DFT results

compound	case	functional	remark	result
unsupported (101) nanosheet comprising 4 cationic layers of orthorhombic Pca21-Hf₀.₅Zr₀.₅O₂	polar axis c, Hf and Zr in alternate planes, with 3 H2O taken up on each face and 1 × (H⁺ taken off on the positive face and H⁺ added on the negative face) per 37 Å² cell	r²SCAN on r²SCAN+rVV10 geometries	not checked against measurements	specific surface energy (mean of both faces, relative to the crystal and free H2O at 0 K) -0.15 J/m²; ΔE vs. bulk m-phase (P21/c) and free H₂O at 0 K -32.4 meV per cation; parent-crystal ΔE vs. bulk monoclinic (P21/c) 54.6 meV per cation; change in total energy per cell when the adsorbate-free film takes up H₂O (negative if stabilizing) -9.129 eV
amorphous SiO₂ with 4.1 OH per 100 Å² of surface	reaction Ru(acac)2(CO)2 → Ru(acac)2(CO)* + CO (Ru(acac)2(CO)2 = bis(acetylacetonato)dicarbonylruthenium) at a full inhibitor layer of bis(dimethylamino)dimethylsilane (bound by SiMe2(NMe2)2 + H* → SiC4H12N* + C2H7N; 2.1 per nm²), 1.45 nm² cell, gas at 10 Pa	transition-state theory on ωB97M-V//r²SCAN+rVV10	not checked against measurements; one patch of a glass that a learned potential made; the slab has a lower form; with estimated vibrations	log10 of the site-normalised net rate (s⁻¹) at 150 °C, parallel reactions not considered -17.0; log10 of the site-normalised net rate (s⁻¹) at 250 °C, parallel reactions not considered -14.5; log10 of the site-normalised net rate (s⁻¹) at 350 °C, parallel reactions not considered -12.8
amorphous InGaZnO₄	O atom (bonded to 2 In and 1 Ga; 3.16 Å from the defect) at an O vacancy holding two H (charge +2; as one H on metal and a hydroxyl; the missing O was bonded to 1 In, 1 Ga and 1 Zn; nearest metals Zn at 1.9 Å, Ga at 2.0 Å, In at 2.5 Å, Ga at 2.7 Å and Ga at 3.1 Å)	r2SCAN	such values missed their lab check; a learned potential made the glass	¹⁷O QCC (C_Q) 5.53 MHz; asymmetry parameter η of the electric field gradient tensor 0.41
oxygen adatom on the (111) face of rhodium with a pre-existing C5H5 adlayer of 1.9 rings per nm²	1.57 nm² cell	optB88-vdW//rev-vdW-DF2	the same calculation in rev-vdW-DF2 missed its lab check on clean surfaces	formation energy referenced to gas-phase H₂O and H₂ 0.13 eV